compound  system  method  remark  ¹⁷O C_Q [MHz]  η (EFG)
low-density a-InGaZnO₄ (ρ = 4.75 g/cm³)  O atom (bonded to 3 In and 1 Zn; to 3 In without the defect; 2.59 Å from the defect) at an O vacancy holding one H (charge -1; as H on metal; the missing O was bonded to 2 In and 1 Ga; nearest metals Ga at 1.8 Å, In at 2.2 Å, Zn at 2.7 Å, Ga at 3.0 Å and In at 3.2 Å)  r²SCAN  such values missed their lab check; a learned potential made the glass; it may ionize in a larger cell; metals trap two of the electrons, and in HSE06 such forms are almost never as stable as charge +1  -4.37  0.22